{"compound": "cubic Laves phase Ru₂Sm", "method": "r²SCAN", "avg. Bader vol. (Sm) [Å³]": 16.9, "avg. Bader vol. (Ru) [Å³]": 18.7}
{"compound": "Sr7CaPd2O12", "space_group": "R32", "method": "r²SCAN", "avg. Bader vol. (Sr) [Å³]": 16.4, "avg. Bader vol. (Ca) [Å³]": 11.9, "avg. Bader vol. (Pd) [Å³]": 10.8, "avg. Bader vol. (O) [Å³]": 14.2}
{"compound": "MoSnF₆", "space_group": "C2/m, no. 12", "method": "r²SCAN+U", "avg. Bader vol. (Sn) [Å³]": 20.6, "avg. Bader vol. (Mo) [Å³]": 10.6, "avg. Bader vol. (F) [Å³]": 17.0}
{"compound": "PdGe₂", "space_group": "Cmce, no. 64", "method": "r²SCAN", "avg. Bader vol. (Pd) [Å³]": 17.4, "avg. Bader vol. (Ge) [Å³]": 17.4}